4H-SiC, complex of a boron substitutional on carbon and an aluminum substitutional on silicon | r2SCAN meta-GGA | trap level E_t − E_v (+4/0): -0.37 eV | trap level E_t − E_v (0/−1): 0.56 eV | trap level E_t − E_v (−1/−2): 1.56 eV
FeNi14As (P4/mmm, no. 123) | r2SCAN+SOC | magneto-crystalline anisotropy energy density K_MCA: 0.24 MJ/m³ | E_MAE: 0.017 meV per magnetic atom | magnetocrystalline anisotropy field μ₀H_A: 0.74 T | κ (magnetic hardness): 0.67 | theoretical maximum energy product: 131 kJ/m³
Cs3OsH7 (Fmm2, no. 42) | r2SCAN meta-GGA | EFG V_zz (Os): -13.8 ×10²¹ V/m² | EFG asymmetry parameter η at the Os site: 0.10 | magnitude of C_Q(Os): 287 MHz | Os NQR frequency ν_NQR (highest line): 144 MHz
Ba2PdAuAl6 (R-3m) | r2SCAN meta-GGA | EFG V_zz (Pd): -1.29 ×10²¹ V/m²
ZnCN2 (R-3m) | r2SCAN meta-GGA | hole-polaron mass m_pol: 2.3 m_e
CsPoF6 (R-3m) | r2SCAN meta-GGA | m_e* (DOS): 4.6 m_e | effective density of states in the conduction band at room temperature: 2.5e+20 cm⁻³ | E(next same-spin CB) − E(lowest CB): 0.03 eV | m_h: 45 m_e | hole density-of-states effective mass: 26 m_e | effective valence band density of states (300 K): 3.3e+21 cm⁻³
BaAgP3O9 (P212121, no. 19), nitrogen substitutional on oxygen, 4a site (0.08, 0.4, 0.77), most favorable growth conditions for the defect | r2SCAN with HSE06 band edges (remark: further charges may be stable) | charge-state 0 formation energy (E_F at the VB maximum): 2.40 eV
TaV2Ir (P42/mmc, no. 131) | r2SCAN meta-GGA | EFG V_zz (Ir): -8.80 ×10²¹ V/m² | EFG asymmetry parameter η at the Ir site: 0.30 | magnitude of C_Q(Ir): 174 MHz | Ir NQR frequency ν_NQR (highest line): 88.1 MHz
BaAuZn (P-6m2) | r2SCAN meta-GGA | magnitude of C_Q(Au): 361 MHz | Au NQR frequency ν_NQR (highest line): 181 MHz
Ni(ClO4)2 (R-3), at 300 K | r2SCAN+rVV10 | lattice thermal conductivity κ_L in the a direction: 3.8 W/m·K | LTC along the b-axis: 3.8 W/m·K | κ_L along c: 1.4 W/m·K
Ba6Pd2PtAg (R3, no. 146) | r2SCAN meta-GGA | EFG V_zz (Pt): -3.35 ×10²¹ V/m² | EFG asymmetry parameter η at the Pt site: 0.00
amorphous Ti0.7Hf0.3O2–InP interface | r2SCAN meta-GGA (remark: a learned potential made the glass; this method failed its lab check) | volumetric mass density of the gate dielectric: 4.977 g/cm³ | ion-clamped dielectric constant of the insulator: 4.516
Zr3C (R-3m, no. 166) | r2SCAN meta-GGA | net magnetic moment μ: 0.00 μ_B/atom
Ca3Ni6Pd2Pt (R-3m, no. 166) | r2SCAN meta-GGA | EFG V_zz (Pt): -31.9 ×10²¹ V/m² | EFG asymmetry parameter η at the Pt site: 0.00
Na (Im-3m) | AM05 | stiffness matrix element C33: 8.4 GPa
UIrGe2 (Immm) | r2SCAN meta-GGA | EFG V_zz (Ir): -10.9 ×10²¹ V/m² | EFG asymmetry parameter η at the Ir site: 0.87 | magnitude of C_Q(Ir): 216 MHz | Ir NQR frequency ν_NQR (highest line): 121 MHz